First-principles data

With hybrid DFT (HSE06), we obtain for TlMg4Te30O65 [P1, triclinic] a computed Eg (with SOC) of 2.41 eV.
Calculations on PbZn31Te32 [Pm] with hybrid DFT (HSE06) yield a computed Eg (with SOC) of 1.43 eV.
With hybrid DFT (HSE06), we obtain for Ca3Sn(CN2)4 [R3m, rhombohedral] a computed Eg (with SOC) of 3.22 eV.
With r2SCANh, we obtain for Ga16RhSn6TaO40 [P1, triclinic] a computed Eg (with SOC) of 1.88 eV, a calculated density of 6.03 g/cm3 and a decomposition energy (negative if stable) of 96 meV/atom.